Simulation summary

| Crystal | Symmetry | System | Theory | Result |
|---|---|---|---|---|
| lithium nickel palladium silicide Li8NiPd3Si4 | No. 215 | spin-orbit: if heavy | r2SCAN | r2SCAN electron-phonon resistivity at 300 K in the lowest-resistivity direction, including any SOC correction 12.70 micro-ohm cm; r2SCAN electrical resistivity anisotropy ratio (max/min, including any SOC correction) 1.00; Ziman resistivity ρ_e-ph at T = 77 K (r²SCAN plus SOC correction, if any) 1.65 micro-ohm cm; d ln ρ_e-ph/dT at T = 300 K (r2SCAN, SOC-corrected where applicable) 0.389 % per K; r2SCAN Drude scattering time τ of electrons at 300 K, including any SOC correction 10.1 fs; ω_p (r2SCAN + SOC correction, if any) 6.18 eV |
| RhPdBeAl5 | P-6m2 | spin-orbit: if heavy | r2SCAN | r2SCAN electron-phonon resistivity at 300 K in the lowest-resistivity direction, including any SOC correction 11.05 micro-ohm cm; r2SCAN electrical resistivity anisotropy ratio (max/min, including any SOC correction) 1.53; Ziman resistivity ρ_e-ph at T = 77 K (r²SCAN plus SOC correction, if any) 1.71 micro-ohm cm; d ln ρ_e-ph/dT at T = 300 K (r2SCAN, SOC-corrected where applicable) 0.384 % per K; r2SCAN Drude scattering time τ of electrons at 300 K, including any SOC correction 19.2 fs; ħω_p (r²SCAN) 4.51 eV |
| scandium zirconium nitride Sc3Zr2N5 | No. 139 | spin-orbit: if heavy | r2SCAN | r2SCAN electron-phonon resistivity at 300 K in the lowest-resistivity direction, including any SOC correction 11.40 micro-ohm cm; r2SCAN electrical resistivity anisotropy ratio (max/min, including any SOC correction) 1.21; phonon contribution to the electrical resistivity at 77 K (Ziman formula) 0.58 micro-ohm cm; d ln ρ_e-ph/dT at T = 300 K (r2SCAN, SOC-corrected where applicable) 0.493 % per K; r2SCAN Drude scattering time τ of electrons at 300 K, including any SOC correction 12.4 fs; ω_p (r2SCAN + SOC correction, if any) 5.71 eV |
| YSc3V2B12 | P6/mmm | spin-orbit: if heavy | r2SCAN | r2SCAN electron-phonon resistivity at 300 K in the lowest-resistivity direction, including any SOC correction 17.60 micro-ohm cm; r2SCAN electrical resistivity anisotropy ratio (max/min, including any SOC correction) 2.52; phonon contribution to the electrical resistivity at 77 K (Ziman formula) 1.09 micro-ohm cm; d ln ρ_e-ph/dT at T = 300 K (r2SCAN, SOC-corrected where applicable) 0.511 % per K; r2SCAN Drude scattering time τ of electrons at 300 K, including any SOC correction 20.2 fs; ω_p (r2SCAN + SOC correction, if any) 3.32 eV |
| scandium zirconium nitride ScZr2N3 | No. 164 | spin-orbit: if heavy | r2SCAN | r2SCAN electron-phonon resistivity at 300 K in the lowest-resistivity direction, including any SOC correction 15.54 micro-ohm cm; r2SCAN electrical resistivity anisotropy ratio (max/min, including any SOC correction) 1.37; Ziman resistivity ρ_e-ph at T = 77 K (r²SCAN plus SOC correction, if any) 1.28 micro-ohm cm; d ln ρ_e-ph/dT at T = 300 K (r2SCAN, SOC-corrected where applicable) 0.446 % per K; r2SCAN Drude scattering time τ of electrons at 300 K, including any SOC correction 6.6 fs; ω_p (r2SCAN + SOC correction, if any) 6.61 eV |
| ScTi2Ge2N6 | No. 166 | spin-orbit: if heavy | r2SCAN | r2SCAN electron-phonon resistivity at 300 K in the lowest-resistivity direction, including any SOC correction 42.02 micro-ohm cm; r2SCAN electrical resistivity anisotropy ratio (max/min, including any SOC correction) 224.09; Ziman resistivity ρ_e-ph at T = 77 K (r²SCAN plus SOC correction, if any) 3.98 micro-ohm cm; d ln ρ_e-ph/dT at T = 300 K (r2SCAN, SOC-corrected where applicable) 0.472 % per K; r2SCAN Drude scattering time τ of electrons at 300 K, including any SOC correction 9.5 fs; ω_p (r2SCAN + SOC correction, if any) 2.86 eV |
| potassium cobalt phosphide KCo2P2 | No. 139 | spin-orbit: if heavy | r2SCAN | r2SCAN electron-phonon resistivity at 300 K in the lowest-resistivity direction, including any SOC correction 12.13 micro-ohm cm; r2SCAN electrical resistivity anisotropy ratio (max/min, including any SOC correction) 18.74; Ziman resistivity ρ_e-ph at T = 77 K (r²SCAN plus SOC correction, if any) 1.79 micro-ohm cm; d ln ρ_e-ph/dT at T = 300 K (r2SCAN, SOC-corrected where applicable) 0.401 % per K; r2SCAN Drude scattering time τ of electrons at 300 K, including any SOC correction 25.0 fs; ω_p (r2SCAN + SOC correction, if any) 3.32 eV |
| NiZnGa4 intermetallic | No. 123 | spin-orbit: if heavy | r2SCAN | r2SCAN electron-phonon resistivity at 300 K in the lowest-resistivity direction, including any SOC correction 12.66 micro-ohm cm; r2SCAN electrical resistivity anisotropy ratio (max/min, including any SOC correction) 1.98; Ziman resistivity ρ_e-ph at T = 77 K (r²SCAN plus SOC correction, if any) 2.84 micro-ohm cm; d ln ρ_e-ph/dT at T = 300 K (r2SCAN, SOC-corrected where applicable) 0.351 % per K; r2SCAN Drude scattering time τ of electrons at 300 K, including any SOC correction 7.2 fs; ω_p (r2SCAN + SOC correction, if any) 6.69 eV |
| AlB2-type BaGa2 | P6/mmm | spin-orbit: if heavy | r2SCAN | r2SCAN electron-phonon resistivity at 300 K in the lowest-resistivity direction, including any SOC correction 63.53 micro-ohm cm; r2SCAN electrical resistivity anisotropy ratio (max/min, including any SOC correction) 3.33; Ziman resistivity ρ_e-ph at T = 77 K (r²SCAN plus SOC correction, if any) 16.38 micro-ohm cm; d ln ρ_e-ph/dT at T = 300 K (r2SCAN, SOC-corrected where applicable) 0.348 % per K; r2SCAN Drude scattering time τ of electrons at 300 K, including any SOC correction 6.9 fs; ħω_p (r²SCAN) 2.92 eV |
| Zr2AlC MAX phase | P63/mmc | spin-orbit: if heavy | r2SCAN | r2SCAN electron-phonon resistivity at 300 K in the lowest-resistivity direction, including any SOC correction 17.35 micro-ohm cm; r2SCAN electrical resistivity anisotropy ratio (max/min, including any SOC correction) 4.60; phonon contribution to the electrical resistivity at 77 K (Ziman formula) 3.43 micro-ohm cm; d ln ρ_e-ph/dT at T = 300 K (r2SCAN, SOC-corrected where applicable) 0.382 % per K; r2SCAN Drude scattering time τ of electrons at 300 K, including any SOC correction 13.7 fs; ω_p (r2SCAN + SOC correction, if any) 3.90 eV |
| calcium nickel copper hydride Ca2NiCuH6 | No. 225 | spin-orbit: if heavy | r2SCAN | r2SCAN electron-phonon resistivity at 300 K in the lowest-resistivity direction, including any SOC correction 6.42 micro-ohm cm; r2SCAN electrical resistivity anisotropy ratio (max/min, including any SOC correction) 1.00; Ziman resistivity ρ_e-ph at T = 77 K (r²SCAN plus SOC correction, if any) 0.37 micro-ohm cm; temperature coefficient of the phonon-limited resistivity at 300 K 0.713 % per K; r2SCAN Drude scattering time τ of electrons at 300 K, including any SOC correction 39.4 fs; ω_p (r2SCAN + SOC correction, if any) 4.40 eV |
| AlB2 (aluminium diboride) | No. 191 | spin-orbit: if heavy | r2SCAN | r2SCAN electron-phonon resistivity at 300 K in the lowest-resistivity direction, including any SOC correction 3.53 micro-ohm cm; r2SCAN electrical resistivity anisotropy ratio (max/min, including any SOC correction) 1.19; Ziman resistivity ρ_e-ph at T = 77 K (r²SCAN plus SOC correction, if any) 0.11 micro-ohm cm; d ln ρ_e-ph/dT at T = 300 K (r2SCAN, SOC-corrected where applicable) 0.551 % per K; r2SCAN Drude scattering time τ of electrons at 300 K, including any SOC correction 14.6 fs; ω_p (r2SCAN + SOC correction, if any) 9.19 eV |
| scandium oxide Sc7O8 | No. 225 | spin-orbit: if heavy | r2SCAN | r2SCAN electron-phonon resistivity at 300 K in the lowest-resistivity direction, including any SOC correction 33.54 micro-ohm cm; r2SCAN electrical resistivity anisotropy ratio (max/min, including any SOC correction) 1.00; Ziman resistivity ρ_e-ph at T = 77 K (r²SCAN plus SOC correction, if any) 2.45 micro-ohm cm; d ln ρ_e-ph/dT at T = 300 K (r2SCAN, SOC-corrected where applicable) 0.423 % per K; r2SCAN Drude scattering time τ of electrons at 300 K, including any SOC correction 6.8 fs; ω_p (r2SCAN + SOC correction, if any) 4.63 eV |
| Ti2CBr2 | P-3m1 | spin-orbit: if heavy | r2SCAN | r2SCAN electron-phonon resistivity at 300 K in the lowest-resistivity direction, including any SOC correction 28.31 micro-ohm cm; r2SCAN electrical resistivity anisotropy ratio (max/min, including any SOC correction) 196.08; Ziman resistivity ρ_e-ph at T = 77 K (r²SCAN plus SOC correction, if any) 2.96 micro-ohm cm; d ln ρ_e-ph/dT at T = 300 K (r2SCAN, SOC-corrected where applicable) 0.448 % per K; r2SCAN Drude scattering time τ of electrons at 300 K, including any SOC correction 26.0 fs; ω_p (r2SCAN + SOC correction, if any) 2.11 eV |
| Pd6Ag5Zn | Immm | - | r2SCAN | r2SCAN electron-phonon resistivity at 300 K in the lowest-resistivity direction, including any SOC correction 2.57 micro-ohm cm |
| Zr6SiB11 | No. 189 | spin-orbit: if heavy | r2SCAN | r2SCAN electron-phonon resistivity at 300 K in the lowest-resistivity direction, including any SOC correction 6.93 micro-ohm cm; r2SCAN electrical resistivity anisotropy ratio (max/min, including any SOC correction) 1.24; Ziman resistivity ρ_e-ph at T = 77 K (r²SCAN plus SOC correction, if any) 0.42 micro-ohm cm; temperature coefficient of the phonon-limited resistivity at 300 K 0.499 % per K; r2SCAN Drude scattering time τ of electrons at 300 K, including any SOC correction 22.1 fs; ω_p (r2SCAN + SOC correction, if any) 5.46 eV |